Simulation summary

DFT-r2SCAN run on monoclinic BaScAgSe₃ (barium scandium silver selenide) (P2₁/m, monoclinic) finished: hole effective mass (harmonic mean over directions) = 0.526 m₀
rVV10 run on C3Cl3N3 (C2/c) (remark: doubtful) finished: hole effective mass (harmonic mean over directions) = 1.627 m₀
MVS run on cubic RaCaScBiO₆ (F4̄3m, cubic) (remark: doubtful) finished: hole effective mass (harmonic mean over directions) = 1.238 m₀
DFT-PBEsol run on orthorhombic ordered Ba₃Hf₀.₅Ti₁.₅O₇ (Amm2, orthorhombic), fixed Ba₆HfZr₃O₁₄ cell (remark: doubtful) finished: hole effective mass (harmonic mean over directions) = 5.124 m₀
DFT-PBEsol run on rhombohedral ordered Mg₀.₅Zn₀.₅S₀.₇₅Se₀.₂₅ (R3m, rhombohedral) finished: hole effective mass (harmonic mean over directions) = 0.576 m₀, median of the energy distribution of optical transitions = 6.152 eV
DFT-PBEsol run on monoclinic Pb₃Be₂S₅ (lead beryllium sulfide) (C2/m, monoclinic) (remark: doubtful) finished: hole effective mass (harmonic mean over directions) = 0.385 m₀
PBEsol+D3 run on triclinic Li₂BeSiTe₄ (P1, triclinic), biaxially strained by +4.5% in the (001) plane, cell otherwise fixed (remark: doubtful) finished: hole effective mass (harmonic mean over directions) = 0.681 m₀
DFT (LDA) run on trigonal NaLiTiF₆ (sodium lithium titanium fluoride) (P312, trigonal) (remark: doubtful) finished: hole effective mass (harmonic mean over directions) = 2.063 m₀